Computed values

formula  symmetry  functional  result
ordered In0.5Ga0.5N  P-4m2, tetragonal  PET-OMAD-S (machine-learned potential)  average κ_L at room temperature 81.82 W m-1 K-1; lattice thermal conductivity perpendicular to the c axis at room temperature 90.61 W m-1 K-1; lattice contribution to the c-axis thermal conductivity at room temperature 64.24 W m-1 K-1; average lattice thermal conductivity of the isotopically pure crystal at room temperature 86.72 W m-1 K-1
HfOs  Pm-3m  LDA  density of states N(E) averaged over approximately E_F ± 0.2 eV 0.189 states/eV per atom